Calculated properties

substitutional C on the Si site near the interface of SiO2 on the polar faces of 4H-SiC, model 3, 4H-SiC(0001) Si face against SiO2, interface 1, 3.2 Å into the 4H-SiC, 4 C nearest neighbours / TASK (remark: one site in one model; the same calculation in HSE06 missed its lab check) / 0/-1 CTL referenced to the 4H-SiC VBM 2.46 eV